Within PET-OMat-S (machine-learned potential), InRh3Ca2 in R-3m (remark: without LO-TO splitting) is found to have a highest phonon wavenumber at q = 0 (without LO–TO splitting) of 250 cm^-1. KRbNa2ZrTe4 in P2 was studied in r²SCAN (remark: without LO-TO splitting), where its highest phonon wavenumber at q = 0 (without LO–TO splitting) equals 244 cm^-1. Nb4SiCN2 in Pmm2 was studied in GGA-PBEsol (remark: without LO-TO splitting), where its highest phonon wavenumber at q = 0 (without LO–TO splitting) equals 576 cm^-1. VPd3 in Pm-3m was studied in PET-OMat-S (machine-learned potential) (remark: not the ground state; without LO-TO splitting), where its highest phonon wavenumber at q = 0 (without LO–TO splitting) equals 207 cm^-1. Within SevenNet-0 (machine-learned potential), Ca4TeSF4 in C2/m (remark: without LO-TO splitting) is found to have a highest phonon wavenumber at q = 0 (without LO–TO splitting) of 300 cm^-1. GaScN2 in Cm (+2% uniaxial strain along [010], other dimensions held) was studied in HSE06 (remark: without LO-TO splitting), where its highest phonon wavenumber at q = 0 (without LO–TO splitting) equals 694 cm^-1. γ-TiAl in P4/mmm was studied in GGA-PBEsol (remark: without LO-TO splitting), where its highest phonon wavenumber at q = 0 (without LO–TO splitting) equals 311 cm^-1. TlRb2I3 in Immm (+1.5% biaxial strain in the (001) plane, other dimensions held) was studied in GGA-PBEsol (remark: without LO-TO splitting), where its highest phonon wavenumber at q = 0 (without LO–TO splitting) equals 80 cm^-1. Sc2AgLiS4 in I-4 was studied in PET-MAD-S 1.6 (machine-learned potential) (remark: without LO-TO splitting), where its highest phonon wavenumber at q = 0 (without LO–TO splitting) equals 346 cm^-1. AlY2Si2 in Immm (+1% biaxial strain in the (001) plane) was studied in r²SCAN (remark: without LO-TO splitting), where its highest phonon wavenumber at q = 0 (without LO–TO splitting) equals 352 cm^-1. MnNi2Zn4 in R-3m was studied in HSE06 (remark: doubtful; without LO-TO splitting), where its highest phonon wavenumber at q = 0 (without LO–TO splitting) equals 238 cm^-1. Within HSE06, KCu3SSe in P3m1 (remark: without LO-TO splitting) is found to have a highest phonon wavenumber at q = 0 (without LO–TO splitting) of 400 cm^-1. Ag3AsSe4 in P-43m was studied in GGA-PBEsol (remark: without LO-TO splitting), where its highest phonon wavenumber at q = 0 (without LO–TO splitting) equals 219 cm^-1. Within r²SCAN, AlAgSiTe4 in I-4 (remark: without LO-TO splitting) is found to have a highest phonon wavenumber at q = 0 (without LO–TO splitting) of 357 cm^-1. Sb2S2Se in R-3m (-2.25% biaxial strain in the (0001) plane) was studied in PET-MAD-S 1.6+D3(BJ) (machine-learned potential) (remark: without LO-TO splitting), where its highest phonon wavenumber at q = 0 (without LO–TO splitting) equals 299 cm^-1. α-germanium telluride in R3m (+1% uniaxial strain along [11-20]) was studied in r²SCAN (remark: without LO-TO splitting), where its highest phonon wavenumber at q = 0 (without LO–TO splitting) equals 156 cm^-1. In experiments on unstrained GeTe (rhombohedral, R3m), the highest zone-centre phonon is 122 cm⁻¹ (A1 mode, Raman). Within HSE06+D3(BJ), Al3InSe4 in P6_3mc (remark: without LO-TO splitting) is found to have a highest phonon wavenumber at q = 0 (without LO–TO splitting) of 472 cm^-1. Within HSE06, Ca6HfO8 in Fm-3m (remark: without LO-TO splitting) is found to have a highest phonon wavenumber at q = 0 (without LO–TO splitting) of 625 cm^-1. Pb4SSeTe2 in Pmm2 was studied in PET-MAD-S 1.6 (machine-learned potential) (remark: without LO-TO splitting), where its highest phonon wavenumber at q = 0 (without LO–TO splitting) equals 162 cm^-1. CdNaSb in P6_3/mmc was studied in GGA-PBEsol (remark: without LO-TO splitting), where its highest phonon wavenumber at q = 0 (without LO–TO splitting) equals 174 cm^-1. MnTiBaAs2O in Pmmm was studied in r²SCAN (remark: without LO-TO splitting), where its highest phonon wavenumber at q = 0 (without LO–TO splitting) equals 455 cm^-1. PbMg2SiSb4 in I-4 (+1.6% biaxial strain in the (001) plane) was studied in GGA-PBEsol (remark: without LO-TO splitting), where its highest phonon wavenumber at q = 0 (without LO–TO splitting) equals 324 cm^-1. Mg2H2O3 in P-3m1 (-3% uniaxial strain along [11-20]) was studied in vdW-DF-cx (remark: without LO-TO splitting), where its highest phonon wavenumber at q = 0 (without LO–TO splitting) equals 3664 cm^-1. Within r²SCAN, β-Ga2Se3 in Cc (+4.5% biaxial strain in the (010) plane) (remark: without LO-TO splitting) is found to have a highest phonon wavenumber at q = 0 (without LO–TO splitting) of 274 cm^-1. Within GGA-PBEsol, CoSrS2O8 in C2/m (remark: without LO-TO splitting) is found to have a highest phonon wavenumber at q = 0 (without LO–TO splitting) of 1181 cm^-1. Al2Ga5SbAs6 in R3m (+3% uniaxial strain along [11-20], other dimensions held) was studied in r²SCAN (remark: without LO-TO splitting), where its highest phonon wavenumber at q = 0 (without LO–TO splitting) equals 370 cm^-1. YAu in Cmcm (on the lattice of YPd) was studied in HSE06 (remark: without LO-TO splitting), where its highest phonon wavenumber at q = 0 (without LO–TO splitting) equals 186 cm^-1. CsCl-type cobalt aluminide (+4.5% shear strain between [001] and [110]) was studied in LDA (remark: without LO-TO splitting), where its highest phonon wavenumber at q = 0 (without LO–TO splitting) equals 387 cm^-1. Co2Si in Fm-3m (+1% biaxial strain in the (001) plane) was studied in PET-OMat-S (machine-learned potential) (remark: without LO-TO splitting), where its highest phonon wavenumber at q = 0 (without LO–TO splitting) equals 411 cm^-1. Within GGA-PBEsol, SnHfZr in P4/nmm (remark: without LO-TO splitting) is found to have a highest phonon wavenumber at q = 0 (without LO–TO splitting) of 200 cm^-1. Na2K3RbAs2 in P3m1 was studied in PET-OMat-S (machine-learned potential) (remark: without LO-TO splitting), where its highest phonon wavenumber at q = 0 (without LO–TO splitting) equals 153 cm^-1. Pb2ZrS5Se in P3m1 was studied in rVV10 (remark: without LO-TO splitting), where its highest phonon wavenumber at q = 0 (without LO–TO splitting) equals 283 cm^-1.